Within transition-state theory on rev-vdW-DF2//r²SCAN+rVV10, the reaction Si-H* + aniline → Si-NHPh* + H2 on Si(100)-(2×1), with one NH2 and one H on each dimer, and every NH2 on the same side of the row (1.18 nm² cell, gas at 10 Pa) (remark: this method missed its lab check on sticking probabilities; with estimated vibrations) is found to have a log10 of the net rate per site in s⁻¹ at 150 °C, ignoring competing reactions of -16.0, a log10 of the net rate per site in s⁻¹ at 250 °C, ignoring competing reactions of -13.3, a log10 of the net rate per site in s⁻¹ at 350 °C, ignoring competing reactions of -11.4 and a log10 of the net rate per site in s⁻¹ at 450 °C, ignoring competing reactions of -10.0. The reaction aniline → NHPh* + H* (by N-H scission, on the surface's metal atoms) on W(110), with half a layer of O in threefold hollows (2×1) (1.13 nm² cell, gas at 10 Pa) was studied in transition-state theory on rev-vdW-DF2//r²SCAN+rVV10 (remark: this method missed its lab check on sticking probabilities; assumes that the H is carried off; with estimated vibrations), where its log10 of the net rate per site in s⁻¹ at 150 °C, ignoring competing reactions equals 0.8, its log10 of the net rate per site in s⁻¹ at 250 °C, ignoring competing reactions equals 0.5, its log10 of the net rate per site in s⁻¹ at 350 °C, ignoring competing reactions equals 0.3 and its log10 of the net rate per site in s⁻¹ at 450 °C, ignoring competing reactions equals 0.1.